Simulation summary

RbLiGeF6 (space group P312), (11-20) surface, 7.8 Å film by PBEsol -> electron affinity 3.65 eV
La2Pd2O5 (space group P4_2/m), (101) surface, 8.5 Å thick by LAK -> electron affinity 3.68 eV
Na3SbCo2O6 (space group C2/m), (010) surface, 9.1 Å film by r²SCAN -> electron affinity 2.52 eV
Sb2OSSe (space group C2/m), sheet, 2-layer stack by LDA -> electron affinity 3.84 eV
Cd2Hg2ZnS5 (space group I-4m2), (100) surface, 4.0 Å thick by HSE06 -> electron affinity 3.67 eV
Sr2CuFeO3S (space group P4/nmm), (100) surface, 7.7 Å thick by HSE06 -> electron affinity 2.62 eV
WMoS3Se (space group C2/m), sheet, 1-layer by r2SCAN+rVV10 (remark: doubtful) -> electron affinity 3.93 eV
Sr2SbBr (space group I4_1/amd), (101) surface, 11.6 Å thick by LDA -> electron affinity 1.57 eV
Sc2CS (space group P63/mmc), (11-20) surface, 8.5 Å film by N12 -> electron affinity 3.58 eV
Ba2CdB2O6 (space group C2/m), (100) surface, 8.5 Å thick by HSE06 -> electron affinity 1.02 eV
Be2SnGeP4 (space group I-4), (100) surface, 13.2 Å thick by vdW-DF2 (remark: doubtful: the cells may differ in a second way, such as a distortion that only some of them made, so their differences needn't come from the stated change) -> electron affinity 5.15 eV
Mg2CdHgSe4 (space group P3m1), (11-20) surface, 6.4 Å thick by HSE06 -> electron affinity 3.66 eV